tetragonal MgZnS2 (space group P-4m2, no. 115), Sb_Zn, 1 of 8 replaced; LMBJ; net spin magnetic moment per cell 1 μB; largest atomic spin magnetic moment 0.286 μB
YAuO2 (space group R-3m), neutral Au vacancy, 28-atom cell; DFT (PBEsol); net spin magnetic moment per cell 0.987 μB; largest atomic spin magnetic moment 0.082 μB
CsCl-type CoSi, Pd_Co, 1 of 16 replaced; r²SCAN+rVV10 (remark: doubtful); net spin magnetic moment per cell 12.81 μB
tetragonal Ge3N4 (space group I41/amd, no. 141), Co_Ge (4-fold site), 1 of 12 replaced; r2SCAN meta-GGA (remark: doubtful: the moment doesn't fit the electron count, so bands are partly filled on this k-mesh); net spin magnetic moment per cell 4.549 μB; largest atomic spin magnetic moment 2.836 μB
trigonal UV2O6 (space group P-31m, no. 162), neutral Va_V, 27-atom supercell; r2SCAN meta-GGA; net spin magnetic moment per cell 7 μB; largest atomic spin magnetic moment 1.202 μB
chalcopyrite MgSiP2 (space group I-42d), Re substituting for Mg, 10% Re; r2SCAN meta-GGA; net spin magnetic moment per cell 1 μB; largest atomic spin magnetic moment 0.371 μB
orthorhombic Mg3V2O8 (space group Cmce, no. 64), Hf_V, 1 of 4 replaced; LDA+U; net spin magnetic moment per cell 1 μB; largest atomic spin magnetic moment 0.286 μB
TiVO4 (space group P21/m), Br substituting for O (site 4 of 4), 1 in 16; DFT (PBEsol); net spin magnetic moment per cell 5 μB; largest atomic spin magnetic moment 1.125 μB
hexagonal Gd2O3, Hf_Gd, 1 of 12 replaced; DFT (PBEsol); net spin magnetic moment per cell 76 μB; largest atomic spin magnetic moment 6.793 μB
monoclinic CdGa4P4S (space group Cm, no. 8), Ti_Ga (site 2 of 4), 1 of 12 replaced; DFT (PBEsol); net spin magnetic moment per cell 1 μB; largest atomic spin magnetic moment 0.664 μB
β-NaFeO2-type MgSiN2, Au_Si, 6.25% Au-doped; TASK; net spin magnetic moment per cell 3 μB; largest atomic spin magnetic moment 0.783 μB
rhombohedral Al2NP (space group R3m, no. 160), Sn_P, 1 of 7 replaced; r²SCAN+D3(BJ); net spin magnetic moment per cell 1 μB; largest atomic spin magnetic moment 0.049 μB